DFT results

At the LMBJ level, GaK3P2 (C2/c) shows an electron band mass of 0.54 m_0.